DFT results

Task: estimate the DFT-PBE result for InScO3 in R32, #155.
Answer: lattice constant a 5.452 Å, lattice constant c 14.63 Å, density 5.498 g/cm³, mean distance to the nearest neighbour 2.112 Å and mean distance from In to its 6 nearest neighbours 2.217 Å

Q: What does DFT-PBE give for TiSiO4 (100) in Cmmm, #65 (12.6 Å thick layer)?
A: The electron affinity is 6.21 eV.